Calculated properties

According to optB88-vdW on rev-vdW-DF2 geometries, an ordered monolayer of the alcohol C10H5F17O (R-OH → RO* + ½ H2, R = 1H,1H,2H,2H-perfluorodecyl) on bare (111)-oriented nickel surface (2.4 molecules/nm², 1 per cell) (remark: not checked against measurements; noisy by about 0.05 eV) has a work function of the surface without the monolayer of 5.39 eV.
At the optB88-vdW on rev-vdW-DF2 geometries level, an ordered monolayer of the phosphonic acid C7H9O3P (R-PO(OH)2 → RPO3H* + ½ H2, R = benzyl) on bare (111)-oriented gold surface (3.92 molecules/nm², 2 per cell) (remark: not checked against measurements; noisy by about 0.05 eV; without the herringbone reconstruction) shows a work function of the surface without the monolayer of 5.51 eV.
According to BEEF-vdW on rev-vdW-DF2 geometries, an ordered monolayer of the thiol C6HF5S (R-SH → RS* + ½ H2, R = pentafluorophenyl) on bare (110)-oriented tungsten surface (2.83 molecules/nm², 1 per cell) (remark: not checked against measurements) has a work function of the surface without the monolayer of 5.07 eV.
At the rev-vdW-DF2 level, an ordered monolayer of the phosphonic acid C8H19O3P (R-PO(OH)2 → RPO3H* + ½ H2, R = octyl) on bare Ti(0001) (3.85 molecules per nm², 2 per cell) (remark: not checked against measurements; r2SCAN+rVV10's magnetism here may be an artefact) shows a work function of the surface without the monolayer of 4.59 eV.
At the r²SCAN+rVV10 on rev-vdW-DF2 geometries level, an ordered monolayer of the amine C6H7N (R-NH2 → RNH2*, R = phenyl) on bare (100)-oriented copper surface (5.26 molecules/nm², 2 per cell) (remark: not checked against measurements) shows a work function of the surface without the monolayer of 4.67 eV.
At the r²SCAN+rVV10 on rev-vdW-DF2 geometries level, an ordered monolayer of the phosphonic acid C6H7O3P (R-PO(OH)2 → RPO3H* + ½ H2, R = phenyl) on bare CoSi2(111), ending in a Si-Co-Si trilayer (4.1 molecules/nm², 2 per cell) (remark: not checked against measurements) shows a work function of the surface without the monolayer of 5.34 eV.
At the optB88-vdW on rev-vdW-DF2 geometries level, an ordered monolayer of the carboxylic acid C13H10O2 (R-COOH → RCOO* + ½ H2, R = biphenyl-4-yl) on bare (111)-oriented aluminum surface (4.15 molecules/nm², 2 per cell) (remark: not checked against measurements; noisy by about 0.05 eV) shows a work function of the surface without the monolayer of 4.22 eV.
At the optB88-vdW on rev-vdW-DF2 geometries level, an ordered monolayer of the alkyne C14H26 (R-C≡CH → RCC* + ½ H2, R = dodecyl) on bare Ta(110) (4.35 molecules per nm², 1 per cell) (remark: not checked against measurements; noisy by about 0.05 eV) shows a work function of the surface without the monolayer of 4.99 eV.
According to optB88-vdW on rev-vdW-DF2 geometries, an ordered monolayer of the thiol C18H38S (R-SH → RS* + ½ H2, R = octadecyl) on bare (0001)-oriented cobalt surface (3.81 molecules/nm², 1 per cell) (remark: not checked against measurements; noisy by about 0.05 eV) has a work function of the surface without the monolayer of 5.24 eV.
At the optB88-vdW on rev-vdW-DF2 geometries level, an ordered monolayer of the alcohol C8H18O (R-OH → RO* + ½ H2, R = octyl) on bare (111)-oriented iridium surface (3.93 molecules/nm², 1 per cell) (remark: not checked against measurements; noisy by about 0.05 eV) shows a work function of the surface without the monolayer of 5.77 eV.
According to optB88-vdW on rev-vdW-DF2 geometries, an ordered monolayer of the carboxylic acid C19H38O2 (R-COOH → RCOO* + ½ H2, R = octadecyl) on adsorbate-free W2N(001) (tetragonal, β-Mo2N prototype) (3.64 molecules/nm², 2 per cell) (remark: not checked against measurements; noisy by about 0.05 eV) has a work function of the surface without the monolayer of 4.24 eV.
According to rev-vdW-DF2, an ordered monolayer of the carboxylic acid C7H6O2 (R-COOH → RCOO* + ½ H2, R = phenyl) on β-Mo2N, clean (001) surface (3.69 molecules/nm², 2 per cell) (remark: not checked against measurements; r2SCAN+rVV10's magnetism here may be an artefact) has a work function of the surface without the monolayer of 4.14 eV.
According to optB88-vdW on rev-vdW-DF2 geometries, an ordered monolayer of the sulfonic acid C6H6O3S (R-SO3H → RSO3* + ½ H2, R = phenyl) on bare RuAl(110) (3.99 molecules per nm², 2 per cell) (remark: not checked against measurements; r2SCAN+rVV10's magnetism here may be an artefact; noisy by about 0.05 eV) has a work function of the surface without the monolayer of 4.92 eV.
At the optB88-vdW on rev-vdW-DF2 geometries level, an ordered monolayer of the alkyne C6H10 (R-C≡CH → RCC* + ½ H2, R = butyl) on adsorbate-free NiAl(110) (4.33 molecules/nm², 1 per cell) (remark: not checked against measurements; noisy by about 0.05 eV) shows a work function of the surface without the monolayer of 4.91 eV.